compound, space group, measured, theory, result
PbB2O3F2, P31m, -, "r2SCAN, of the electrons alone, at long wavelengths", index of refraction 1.800; optical anisotropy Δn 0.007
Na2SnS3, C2/c, -, "r2SCAN, of the electrons alone, at long wavelengths", index of refraction 2.298; optical anisotropy Δn 0.283
CsTlF4, P4/mmm, -, "r2SCAN, of the electrons alone, at long wavelengths", index of refraction 1.539; optical anisotropy Δn 0.006
NaSbS2, R-3m, -, "r2SCAN, of the electrons alone, at long wavelengths", index of refraction 2.955; optical anisotropy Δn 0.957
calcium pyroniobate, Cc, "Ca2Nb2O7 (phase not stated): refractive index 1.97 (single crystal, least principal value)", "r2SCAN, of the electrons alone, at long wavelengths", index of refraction 2.214; optical anisotropy Δn 0.015
marcasite FeTe2, Pnnm, -, "r2SCAN, of the electrons alone", index of refraction 4.475; optical anisotropy Δn 0.598
Na2PdTe2, Cmc21, -, "r2SCAN, of the electrons alone, at long wavelengths", index of refraction 3.002
LaCeTaO6, P321, -, "r2SCAN, of the electrons alone, at long wavelengths", index of refraction 2.247; optical anisotropy Δn 0.048
PbLaLuS4, Pnma, -, "r2SCAN, of the electrons alone, at long wavelengths", index of refraction 2.699; optical anisotropy Δn 0.072
KNb3O8, Cmcm, -, "r2SCAN, of the electrons alone, at long wavelengths", index of refraction 1.969; optical anisotropy Δn 0.224
Li3AlW2O9, P3c1, -, "r2SCAN, of the electrons alone, at long wavelengths", index of refraction 2.179; optical anisotropy Δn 0.007
Na2TlBiSe4, R-3m, -, "r2SCAN, of the electrons alone", index of refraction 3.040; optical anisotropy Δn 0.666
Sc2(CN2)3, P63/mcm, -, "r2SCAN, of the electrons alone, at long wavelengths", index of refraction 2.047; optical anisotropy Δn 0.845
cubic cesium tin trichloride, -, -, "r2SCAN, of the electrons alone", index of refraction 2.214; optical anisotropy Δn 0.000
KMgP, P4/nmm, -, "r2SCAN, of the electrons alone", index of refraction 2.311; optical anisotropy Δn 0.222
NaLiO2, P63/mmc, -, "r2SCAN, of the electrons alone, at long wavelengths", index of refraction 1.588; optical anisotropy Δn 0.144